Simulation summary

[r²SCAN+rVV10] monoclinic BaZrBr₆ (space group C2/m): formation energy = -1.9 eV per atom
[r²SCAN+rVV10] C9H11ClCu2O10 (space group Cmcm): formation energy = -0.7 eV per atom
[r²SCAN] Ba2MgZn3Al4 (space group P-4m2): formation energy = -0.2 eV per atom
[r²SCAN] hexagonal Ti₃Ni₃Pd (space group P6₃/m): formation energy = -0.4 eV per atom
[r²SCAN] NiIr (space group I41/amd): formation energy = 0.0 eV per atom
[r²SCAN] monoclinic Nb₅C₂ (space group C2/c): formation energy = -0.4 eV per atom
[r²SCAN+rVV10] orthorhombic Cs₂CuMnSe₄ (space group Fddd): formation energy = -0.9 eV per atom
[r²SCAN] cubic K₂NpHfO₆ (space group Fm3̄m): formation energy = -3.0 eV per atom